crystal  symmetry  case  method  remark  result
Er2CTe  P63/mmc, #194  -  DFT-HSE06  4f levels left out  calculated E_g 0.00 eV
rock-salt LaN  -  -  Meep, on r2SCAN with the gap of HSE06  -  ER of the wire-grid polarizer (WGP) at 365 nm 8.8 dB; wire-grid polarizer transmittance at 365 nm 78 %
SrNi2Al5  Immm  -  DFT-r2SCAN  -  spectral bandwidth of optical hyperbolicity 0.00 eV; chroma 2; lightness in CIE L*a*b* colour space 76; a* (+ red, − green) -2; b* (yellowness/blueness) 0.0; plasma energy (minimum over polarisation directions) 4.15 eV
BaLa3Se4  R-3m  -  r2SCAN+rVV10  -  cell volume per atom 29.8 Å3/atom
CaMgF4  C2/c, #15  -  DFT-HSE06  -  calculated E_g 9.29 eV
Mg2Pd5Sb  Pbam  -  DFT-r2SCAN  -  total magnetic moment per atom 0.00 Bohr magnetons per atom
MgZn2-type YRu2  -  -  DFT-r2SCAN  -  formation enthalpy -0.32 eV atom⁻¹
Pr2Ni2In  P4/mbm, #127  -  linear response in r2SCAN  -  electron-phonon coupling constant 0.52
Li4V7O12  C2/m, #12  -  r2SCAN+U  -  formation enthalpy -2.44 eV atom⁻¹
CaGa2SnAs4  I-42m, #121  temperature: 300  DFT-HSE06  -  HSE06 BTE lattice thermal conductivity κ_L in the best-conducting direction at 300 K 3.52 W/m·K; directionally averaged lattice thermal conductivity κ_L of the isotopically pure crystal at 300 K from the HSE06 phonon BTE 3.35 W/m·K; four-phonon scattering fraction for heat-carrying phonons at 300 K (BTE, HSE06) 10.9 %; Λ at κ_cum/κ_L = 0.5 (HSE06 phonon BTE, 300 K) 15.7 nm; κ_ph(300 K) along a from HSE06 Boltzmann transport calculations 3.52 W/m·K; lattice contribution to the thermal conductivity along b at 300 K (Boltzmann transport, HSE06 hybrid functional) 3.52 W/m·K
TlSbO3  R-3, #148  -  optB86b-vdW  -  formation enthalpy -1.33 eV atom⁻¹
YCrB4(110) surface  Pbam, #55  -  DFT-PBEsol  -  work function Φ 3.69 eV